With PBE, we obtain for Rh3As2 (space group P-4m2, no. 115) a density ρ of 9.65 g/cc, an energy relative to competing phases of 48 meV/atom, a cohesive energy E_c of 5.04 eV per atom and a N(E_F) of 0.52 per eV per atom. Calculations on Ir3Mn5N (space group P4/mmm, no. 123) with r²SCAN yield a density ρ of 12.61 g/cc, an energy relative to competing phases of 37 meV/atom, a cohesive energy E_c of 5.15 eV per atom and a N(E_F) of 0.66 per eV per atom. With r2SCAN+rVV10, we obtain for YBaLiSe3 (space group P21/m, no. 11) a density ρ of 4.74 g/cc, an energy relative to competing phases of 31 meV/atom and a cohesive energy E_c of 4.82 eV per atom. Calculations on TiCu2Rb2S4 (space group P42/mcm, no. 132) with r2SCAN+rVV10 yield a density ρ of 3.88 g/cc, an energy relative to competing phases of -84 meV/atom and a cohesive energy E_c of 4.26 eV per atom. Calculations on MnBa2TeO6 (space group Fm-3m, no. 225) with r2SCAN+U yield a density ρ of 6.59 g/cc and an energy relative to competing phases of -52 meV/atom. With r²SCAN, we obtain for SrBi2O6 (space group P63/mcm) a density ρ of 6.85 g/cc, an energy relative to competing phases of 31 meV/atom and a cohesive energy E_c of 4.08 eV per atom. With r2SCAN+rVV10, we obtain for PtKAs (space group P213, no. 198) a density ρ of 6.97 g/cc, a cohesive energy E_c of 3.98 eV per atom and a N(E_F) of 0.192 per eV per atom. Calculations on RuRhO4 (space group Cmmm, no. 65) with r²SCAN yield a density ρ of 7.13 g/cc, an energy relative to competing phases of -10 meV/atom, a cohesive energy E_c of 4.96 eV per atom and a N(E_F) of 0.21 per eV per atom. With r2SCAN+U, we obtain for CrNiAc2O6 (space group C2/m, no. 12) a density ρ of 8.95 g/cc and an energy relative to competing phases of -19 meV/atom. With r2SCAN+U, we obtain for CoTl3Cl6 (space group R-3, no. 148) a density ρ of 5.37 g/cc, an energy relative to competing phases of 58 meV/atom and a N(E_F) of 0.23 per eV per atom. Calculations on CuInCr4S8 (space group F-43m) with r²SCAN yield a density ρ of 4.17 g/cc, an energy relative to competing phases of -42 meV/atom and a cohesive energy E_c of 4.11 eV per atom. Calculations on LuScO3 (space group R-3) with PBE yield a density ρ of 6.91 g/cc, an energy relative to competing phases of 50 meV/atom and a cohesive energy E_c of 7.02 eV per atom. With PBE, we obtain for Ge5As2S5 (space group P3m1, no. 156) a density ρ of 4.29 g/cc, an energy relative to competing phases of 60 meV/atom and a cohesive energy E_c of 3.51 eV per atom. With PBE, we obtain for CrBa3S5 (space group P63/mcm, no. 193) a density ρ of 4.60 g/cc, an energy relative to competing phases of 87 meV/atom, a cohesive energy E_c of 4.35 eV per atom and a N(E_F) of 0.07 per eV per atom. Calculations on BePt2PdCa2 (space group P21/m, no. 11) with r²SCAN yield a density ρ of 8.79 g/cc, an energy relative to competing phases of 109 meV/atom, a cohesive energy E_c of 4.67 eV per atom and a N(E_F) of 0.41 per eV per atom. Calculations on GeTa3Se6 (space group P6322, no. 182) (NSP calculation) with r²SCAN yield a density ρ of 8.11 g/cc, a cohesive energy E_c of 5.08 eV per atom and a N(E_F) of 0.31 per eV per atom. Calculations on Ti2MnBr8 (space group C2/m, no. 12) with r2SCAN+U+rVV10 yield a density ρ of 4.27 g/cc and an energy relative to competing phases of 23 meV/atom. Measurements on ReF4 (tetragonal) find a density of 7.49 g/cm³ (298 K). Calculations on ReF4 (space group I4/mmm) with r2SCAN+rVV10 yield a density ρ of 7.29 g/cc, an energy relative to competing phases of 36 meV/atom and a cohesive energy E_c of 4.48 eV per atom. Calculations on NiVP (space group Pnma, no. 62) with r²SCAN yield a density ρ of 6.79 g/cc. With r²SCAN, we obtain for ZnCuNaS2 (space group P3m1, no. 156) a density ρ of 3.96 g/cc, an energy relative to competing phases of 25 meV/atom and a cohesive energy E_c of 3.33 eV per atom. Calculations on AgPtLa (space group Pnma, no. 62) with r²SCAN yield a density ρ of 10.78 g/cc, an energy relative to competing phases of -3 meV/atom, a cohesive energy E_c of 5.01 eV per atom and a N(E_F) of 0.44 per eV per atom. With r2SCAN+rVV10, we obtain for Cu2BaO3 (space group Pmma, no. 51) a density ρ of 5.89 g/cc, an energy relative to competing phases of 25 meV/atom and a cohesive energy E_c of 4.69 eV per atom. With r2SCAN+rVV10, we obtain for NbC10F5 (space group Cmmm, no. 65) a density ρ of 2.12 g/cc, an energy relative to competing phases of 73 meV/atom, a cohesive energy E_c of 6.71 eV per atom and a N(E_F) of 0.20 per eV per atom. Calculations on TiAgF6 (space group Pmc21, no. 26) with r2SCAN+U yield a density ρ of 3.55 g/cc and a N(E_F) of 0.128 per eV per atom.